| Crystal | Symmetry | System | Theory | Remark | r2SCAN energy of H₂ fragments coadsorbed on neighboring sites [eV] |
|---|---|---|---|---|---|
| In1 N3 Y4 | P6₃/mmc | (0001) slab | r2SCAN meta-GGA | on the Y side of (0001), next to Y | -2.48 |
| Al1 N2 Zr4 | Cmcm | (1 3 0) slab | r2SCAN meta-GGA | on (130), next to Al and Zr | -2.14 |
| Nd3MgIn2 | P-3m1 | (11-20) surface | r2SCAN meta-GGA | on (11−20), next to In, Mg and Nd | -1.53 |
| orthorhombic distrontium germanide | Pnma | (0 0 1) slab | r2SCAN meta-GGA | on (001), next to Ge and Sr | -0.71 |